## a shorted capacitor of polar (Pca21) Hf0.5Zr0.5O2 (111) between Ir(111) electrodes, 6 cation planes thick, ordered alloy, fcc Ir strained to fit the film, abrupt single-domain model, polarization counted from cubic fluorite, with 1/2 O added for each outermost cation at its top interface
LDA on r2SCAN+rVV10 geometries results
remark: not checked against measurements; such voltages were far off in lab checks, mostly with the wrong sign
built-in voltage V_bi (top minus bottom electron barrier, D = 0): 0.48 V

## shorted metal-ferroelectric-metal structure of Pca2_1 ZrO2(001) with Mo(110) as top and bottom electrodes, 8 cation planes thick, bcc Mo strained to fit the film, abrupt single-domain model, polarization counted from cubic fluorite, with 1 O removed for each outermost cation at its top interface
LDA on r2SCAN+rVV10 geometries results
remark: not checked against measurements; a band edge may be pinned at the Fermi level; such voltages were far off in lab checks, mostly with the wrong sign
built-in voltage V_bi (top minus bottom electron barrier, D = 0): -0.49 V

## FE Hf0.5Zr0.5O2(111) (Pca2_1) between (111)-oriented rhodium plates with no voltage across them, 6 cation planes thick, ordered alloy, fcc Rh strained to fit the film, abrupt single-domain model, polarization counted from cubic fluorite, with 1/2 H added for each outermost cation at its top interface
RPBE on r2SCAN+rVV10 geometries results
remark: not checked against measurements; such voltages were far off in lab checks, mostly with the wrong sign
built-in voltage V_bi (top minus bottom electron barrier, D = 0): 0.03 V

## short-circuited CoSi2(001)/Hf0.5Zr0.5O2(001)/CoSi2(001) capacitor with a ferroelectric Pca2_1 film and Si-terminated electrodes, 8 cation planes thick, ordered alloy, fluorite-type CoSi2 strained to fit the film, abrupt single-domain model, polarization counted from cubic fluorite, with 1/2 O added for each outermost cation at its top interface
LDA on r2SCAN+rVV10 geometries results
remark: not checked against measurements; the electrode is strained by up to 5.1%; such voltages were far off in lab checks, mostly with the wrong sign
built-in voltage V_bi (top minus bottom electron barrier, D = 0): 0.24 V

## shorted metal-ferroelectric-metal structure of Pca2_1 ZrO2(001) with Ti-terminated TiN(111) as top and bottom electrodes, 8 cation planes thick, rock-salt TiN strained to fit the film, abrupt single-domain model, polarization counted from cubic fluorite, with 1/2 F added for each outermost cation at its top interface
LDA on r2SCAN+rVV10 geometries results
remark: not checked against measurements; a band edge is near the Fermi level in r2SCAN+rVV10, so carriers may spill into the film; electrons in the film probably pin an interface's barrier; such voltages were far off in lab checks, mostly with the wrong sign
built-in voltage V_bi (top minus bottom electron barrier, D = 0): 0.18 V

## shorted metal-ferroelectric-metal structure of Pca2_1 Hf0.5Zr0.5O2(001) with Ti-terminated TiN(111) as top and bottom electrodes, 8 cation planes thick, ordered alloy, rock-salt TiN strained to fit the film, abrupt single-domain model, polarization counted from cubic fluorite, with 1/2 O removed and 1/2 F added for each outermost cation at its top interface
LDA on r2SCAN+rVV10 geometries results
remark: not checked against measurements; such voltages were far off in lab checks, mostly with the wrong sign
built-in voltage V_bi (top minus bottom electron barrier, D = 0): 0.18 V

## shorted metal-ferroelectric-metal structure of Pca2_1 Hf0.5Zr0.5O2(001) with W(110) as top and bottom electrodes, 8 cation planes thick, ordered alloy, bcc W strained to fit the film, single domain, polarization counted from cubic fluorite, with Sn in place of all the outermost cations at its top interface
RPBE on r2SCAN+rVV10 geometries results
remark: not checked against measurements; an interface reacted; such voltages were far off in lab checks, mostly with the wrong sign
built-in voltage V_bi (top minus bottom electron barrier, D = 0): 0.40 V

## a shorted capacitor of wurtzite Al0.67Sc0.33N (0001) between Mo(110) electrodes, 8 cation planes thick, ordered alloy with zigzag chains of the rarer cation, bcc Mo strained to fit the film, abrupt single-domain model, with 1 N removed and 1 O added for each outermost cation at its top interface
r2SCAN+rVV10 results
remark: not checked against measurements; such voltages were far off in lab checks, mostly with the wrong sign
built-in voltage V_bi (top minus bottom electron barrier, D = 0): -0.22 V

## FE Hf0.5Zr0.5O2(111) (Pca2_1) between (111)-oriented platinum plates with no voltage across them, 6 cation planes thick, ordered alloy, fcc Pt strained to fit the film, abrupt single-domain model, polarization counted from cubic fluorite, with 1/2 O removed for each outermost cation at its top interface
r2SCAN+rVV10 results
remark: not checked against measurements; an electrode reconstructed; such voltages were far off in lab checks, mostly with the wrong sign
built-in voltage V_bi (top minus bottom electron barrier, D = 0): -0.23 V

## shorted metal-ferroelectric-metal structure of Pca2_1 Hf0.5Zr0.5O2(001) with Ta-terminated TaN(111) as top and bottom electrodes, 8 cation planes thick, ordered alloy, rock-salt TaN strained to fit the film, abrupt single-domain model, polarization counted from cubic fluorite, with 1/2 O removed and 1/2 N added for each outermost cation at its top interface
RPBE on r2SCAN+rVV10 geometries results
remark: not checked against measurements; an electrode reconstructed; a band edge is near the Fermi level in r2SCAN+rVV10, so carriers may spill into the film; electrons in the film probably pin an interface's barrier; such voltages were far off in lab checks, mostly with the wrong sign
built-in voltage V_bi (top minus bottom electron barrier, D = 0): -0.57 V

## a shorted capacitor of polar (Pca21) Hf0.5Zr0.5O2 (001) between Mo(110) electrodes, 8 cation planes thick, ordered alloy, bcc Mo strained to fit the film, abrupt single-domain model, polarization counted from cubic fluorite, with Mg in place of all the outermost cations and 1 O removed for each outermost cation at its top interface
r2SCAN+rVV10 results
remark: not checked against measurements; such voltages were far off in lab checks, mostly with the wrong sign
built-in voltage V_bi (top minus bottom electron barrier, D = 0): 0.91 V